Simulation summary

GGA-PBE run on ScZrBi (space group Pmmn) finished: net spin moment = 0.0 μB/atom
r²SCAN run on CuBS2 (space group I-42d) finished: electronic part of the relative permittivity at the r²SCAN level = 7.77
r2SCAN+U run on LiTiVO4 (space group P4_1), element: Li finished: calculated electronic band gap with the voids filled by Li atoms = 1.22 eV
DFT-LDA run on EuIrGaSn (space group C2/m) finished: enthalpy of formation = -0.7 eV atom⁻¹